yttrium copper antimonide Y₃Cu₃Sb₄ (I-43d)
functional: r²SCAN with spin–orbit coupling
valence-band spin splitting Δv: 0.00 meV
CB spin splitting: 0.00 meV

Ag₈S₆Si (Pna2₁)
functional: DFT (r2SCAN)
compression modulus: 50 GPa